hybrid DFT (HSE06) gives germanium substituting for aluminum adjacent to zinc substituting for aluminum in wurtzite aluminum nitride (P6_3mc) (charge -1, spin 1/2, about C1 symmetry, nucleus: Al with 4 N at 1.84 to 1.90 Å, 3.21 Å from the atom with the most spin) (remark: this charge is never the stable one) a ²⁷Al nuclear quadrupole coupling constant (NQCC) of -4.39 MHz, a η of 0.71, a spin density integrated over the atom's Voronoi cell of 0.015 electrons, a l = 0 projected spin population in the atom's PAW sphere of 0.002 electrons, an atomic p spin population ρp (PAW sphere) of 0.004 electrons and a d-orbital spin population in the atom's PAW sphere of 0.002 electrons.